DFT results

Task: estimate the SevenNet-0 (machine-learned potential) result for TlHF2 (P63/mmc).
Answer: frequency of the lowest Γ-point optical mode (negative values denote imaginary frequencies) 14.78 cm-1

Task: estimate the DFT (LDA) result for K2TiN2 (P-3m1).
Answer: frequency of the lowest Γ-point optical mode (negative values denote imaginary frequencies) 101.0 cm-1

Task: estimate the PET-OMat-S (machine-learned potential) result for Na2Li2RhO4 (C2/m).
Answer: frequency of the lowest Γ-point optical mode (negative values denote imaginary frequencies) 161.9 cm-1

Task: estimate the DFT-PBEsol result for KCoO2 (P63/mmc).
Answer: frequency of the lowest Γ-point optical mode (negative values denote imaginary frequencies) 82.96 cm-1

Task: estimate the SevenNet-l3i5 (machine-learned potential) result for Mg2Zr2NiPdIn2 (P-4m2).
Answer: frequency of the lowest Γ-point optical mode (negative values denote imaginary frequencies) -33.13 cm-1

Task: estimate the SevenNet-l3i5 (machine-learned potential) result for Cu5AgNi2 (I4/mmm).
Answer: frequency of the lowest Γ-point optical mode (negative values denote imaginary frequencies) 107.8 cm-1

Q: What does DFT-PBEsol give for ZrNbSi2Sb2 (P4mm)?
A: The frequency of the lowest Γ-point optical mode (negative values denote imaginary frequencies) is 115.4 cm-1.

Task: estimate the PET-OMat-S (machine-learned potential) result for Mn2Fe2PtNi3 (I4mm).
Answer: frequency of the lowest Γ-point optical mode (negative values denote imaginary frequencies) 111.8 cm-1